PBEsol on HSE06 geometries run on MgO, lithium–lithium complex (Li_Mg–Li_Mg), charge 0, spin 1, about D2h symmetry, nucleus: Mg with 6 O at 2.04 to 2.12 Å, 2.1 Å from the atom with the most spin, mean of 4 alike (remark: HSE06, which gave the structure, may spread the hole too far; not a gapped ground state in this method) finished: e²qQ/h for ²⁵Mg = -1.29 MHz, site spin magnetisation (Voronoi-cell integration) = 0.001 electrons